compound  theory  remark  Si-Cl distance in the transition state (breaking bond) [Å]  magnitude of the transition state's imaginary frequency (rigid slab) [cm-1]  net Bader charge on the adsorbate in the transition state [e]  zero-point correction to the forward barrier [eV]
SiCl2OC(CH3)(CHC(CH3)(O))(a) → SiClOC(CH3)(CHC(CH3)(O))(a) + Cl(a) on NiSi (111) with Ni/Si termination  rev-vdW-DF2  the surface itself rearranges  2.60  169  -2.74  -0.03